Calculations on chalcopyrite silver aluminium telluride (element: Ag) with hybrid DFT (HSE06) yield an average binding energy per Ag atom in the voids of -0.37 eV, a volumetric strain ΔV/V0 due to filling with Ag of 54.7 %, a ΔE vs. competing phases (Ag-filled host) of 187 meV per atom and a theoretical bandgap of the Ag-filled structure of 0.00 eV.
Calculations on HgAg2SiTe2Se2 [C2, no. 5] (element: Ag) with hybrid DFT (HSE06) yield an average binding energy per Ag atom in the voids of 0.02 eV, a volumetric strain ΔV/V0 due to filling with Ag of 24.7 % and a theoretical bandgap of the Ag-filled structure of 2.16 eV.